First-principles data

[hybrid DFT (HSE06)] L12 TaIr₃, r2SCAN structure: ρ₀λ figure of merit in the constant-mean-free-path approximation = 15.2 ×10⁻¹⁶ Ω m²
[PBE0-D3(BJ)] gas-phase reaction MgCp(NHMe) → MgCp + NHMe (remark: not checked against measurements): bond-breaking enthalpy at 298 K = 287.5 kJ mol⁻¹, entropy change of the reaction at 298 K and 1 bar = 144 J/(mol K)
[LAK on r2SCAN geometries] a-InGaZnO₄ model prepared by cooling at 270 K/ps, H on metal at an O vacancy holding two H (charge 0) (remark: such values missed their lab check, which had only other elements; a learned potential made the glass; some sites include a lasting rearrangement of the glass): site-averaged ²H NMR quadrupolar coupling magnitude C_Q (16 sites) = 0.072 MHz, smallest absolute ²H quadrupole coupling constant C_Q among 16 sites = 0.038 MHz, unsigned quadrupolar coupling C_Q of the ²H nucleus, greatest value among 16 sites = 0.105 MHz, spread (1 s.d.) in the absolute value of the nuclear quadrupole coupling constant C_Q of ²H among 16 sites = 0.016 MHz, size of the quadrupole coupling C_Q of ²H (mean over the 4 sites where it's bonded to 1 Ga and 1 Zn) = 0.075 MHz, size of the quadrupole coupling C_Q of ²H (mean over the 3 sites where it's bonded to 1 In and 1 Ga) = 0.078 MHz
[RPBE on rescaled r2SCAN geometries] cubic Cu in Fm-3m, No. 225, Zr_Cu + O_i defect complex, 108-site supercell (remark: not checked against measurements; only an order of magnitude, with no vibrational entropy): common logarithm of the equilibrium pair formation constant at 100 °C (pairs over the product of unbound solutes, each normalised per host atom, at infinite dilution) = 16.5, common logarithm of the equilibrium pair formation constant at 400 °C (pairs over the product of unbound solutes, each normalised per host atom, at infinite dilution) = 9.5
[transition-state theory on r2SCAN+rVV10] clean Mo(110), tricarbonyl(cycloheptatriene)molybdenum adsorbed on a full inhibitor layer of trimethoxy(propyl)silane (bound by Si(nPr)(OMe)3 → SiC5H13O2* + CH2O* + ½ H2; 2.0 per nm²), less one molecule per cell,, 1.54 nm² cell (remark: not checked against measurements; a structure isn't fully relaxed; with estimated vibrations): Arrhenius parameter E_a of molecular desorption at 250 °C = 2.60 eV, log10 A (s⁻¹), molecular desorption, 250 °C = 21.3, lg(k_des/s⁻¹), molecular desorption, T = 150 °C = -9.7, lg(k_des/s⁻¹), molecular desorption, T = 250 °C = -3.7, lg(k_des/s⁻¹), molecular desorption, T = 350 °C = 0.3
[DFT (PBEsol)] Ti at the coincidence-lattice interface between Cu(111) and Si-terminated 3C-SiC(111), one solute atom per 0.72 nm², matched at 13:9 surface cells, rotated by 13.9°, SiC strained by -1.4% and -1.4% (remark: not checked against measurements; an idealized interface, with no sites tried inside the SiC): E_seg,min (from a bulk Cu substitutional site, negative if bound) = -0.90 eV
[ωB97X-D3(BJ)] post-reactive complex for TaCl₅ + AlH₃ → TaHCl₄ + AlH₂Cl (ligand exchange, gas phase), singlet: scissile Ta–Cl bond distance = 4.45 Å, Mayer bond order for the tantalum–chlorine bond that undergoes cleavage in the reaction = 0.00, scissile Al–H bond distance = 2.43 Å, Mayer bond order for the aluminum–hydrogen bond that undergoes cleavage in the reaction = 0.04, d(Ta–H) for the bond formed by the reaction = 1.75 Å, tantalum-hydrogen bond order from Mayer analysis for the bond that the reaction forms = 0.90
[ωB97M-V//ωB97X-D3(BJ)] the gas-phase dissociative ionization e⁻ + SiMe3(OMe) → SiMe3 + OCH3⁺ (rearranged) + 2 e⁻ (remark: not checked against measurements): reaction threshold energy from thermochemistry at 0 K = 12.25 eV
[r2SCAN+rVV10] t-ZrO₂:Sc (P42/nmc) with 6.25% Sc on the cation sublattice and 1.56% charge-compensating V_O on the O sublattice, clamped to the polar phase's (111) plane at -2% biaxial strain, in its own lowest orientation, one quasi-random Zr30Sc2O63 cell: effective coordination number of scandium = 6.3, d_mean(Sc), bond length = 2.144 Å, effective coordination number of zirconium = 6.7, d_mean(Zr), bond length = 2.150 Å, effective coordination number of oxygen = 3.4, d_mean(O), bond length = 2.149 Å
[r2SCAN+rVV10] clean TiN(100), O atom (in O3Ru; bonded to Ru, and to Ti of the surface; one of 3 alike) of the adsorbed product of the step RuO4 → RuO3* + O*, coverage 0.86 per nm² (remark: may be in another magnetic state; the product may have lower forms): bond length d(O-Ru) = 1.99 Å, adsorbate–surface O–Ti bond length = 1.77 Å, perpendicular height above the outermost heavy atom of the adsorbate-free substrate = 2.1 Å
[B3LYP-D4/C-PCM] second transition state in the aqueous oxidation of the Si-Si bond of Si(OSiH3)(SiH3)(OH)-SiH3 (a cluster model of silicon with oxygen) by HO2⁻, 3 further explicit waters, etchant at 1 mol/L, multistep oxidation; at this point: Si-O forms, Si-Si breaks, O-O breaks and H transfer: Si–Si(leaving group) distance = 2.478 Å, magnitude of the imaginary frequency ν‡ = 354 cm⁻¹
[hybrid DFT (HSE06)] cubic Y₂O₃, Cl incorporated on the O sublattice, in its lowest form at each charge (remark: the supercell may bias an open shell's anisotropy; not checked against measurements): formation energy relative to the unstrained crystal at -1.5% hydrostatic volume strain, defect charge 0 = 197 meV, formation energy relative to the unstrained crystal at +1.5% hydrostatic volume strain, defect charge 0 = -195 meV, change in defect formation energy at -2% biaxial strain in the (001) plane, most favorable orientation, charge state 0 = 189 meV, change in defect formation energy at +2% biaxial strain in the (001) plane, most favorable orientation, charge state 0 = -325 meV, E_form(ε = -1%) − E_form(ε = 0), uniaxial σ ∥ [110], q = 0, lowest-energy orientation = 10 meV, E_form(ε = +1%) − E_form(ε = 0), uniaxial σ ∥ [110], q = 0, lowest-energy orientation = -120 meV
[scalar-relativistic r2SCAN] pair of neutral Cr and As atoms in vacuum, lowest electronic state found, head-on collision, by centre-of-mass energy (remark: not checked against measurements): distance of closest approach at 1000 eV = 0.541 Å, distance of closest approach at 3000 eV = 0.3811 Å
[harmonic transition-state theory on optB88-vdW//rev-vdW-DF2] elementary step CH₂CCCH₂CHC* + * → CH₂CCCHCHC* + H* on Ir(211) (remark: the same calculation in rev-vdW-DF2 missed its lab check on barriers): log10(k_f/s⁻¹) at 200 °C = 3.6, log10(k_f/s⁻¹) at 300 °C = 5.4, log10(k_f/s⁻¹) at 400 °C = 6.6, log10 of the reverse rate constant in s⁻¹ at 300 °C, per site at unit coverages = 2.2
[RPBE//r2SCAN+rVV10] H-terminated Si(111) (one H per surface Si atom), etch step (*Si)GeH3 + H2O(g) → *SiH + GeH3(OH)(g) (H2O breaking the last Ge-Si back bond), 1.15 nm² cell (remark: not checked against measurements): pre-reaction adsorption energy (negative = favorable) = 0.05 eV, net energy change from isolated reactants to isolated products = 0.18 eV, ΔE (separated reactants → adsorbed products) = 0.28 eV, E_des of the gaseous product = -0.10 eV
[rev-vdW-DF2//r2SCAN+rVV10] hydroxylated α-cristobalite SiO₂(101) with 4.9 single silanols per nm², reaction O-SiMe2(NMe2)* + H → O-SiMe(NMe2)(CH2)* + H2 (hydrogen abstraction by a radical; following O-H* + SiMe2(NMe2)2 → O-SiMe2(NMe2)* + HNMe2; the grafted Si is bonded to one O of the surface), 1.63 nm² cell (remark: not checked against measurements): adsorption energy prior to reaction, negative for binding = -0.09 eV, E(separated products) − E(separated reactants) = -0.16 eV, ΔE_rxn from the separated reactants to the adsorbed products, prior to desorption = -0.23 eV, desorption energy of the volatile product = 0.08 eV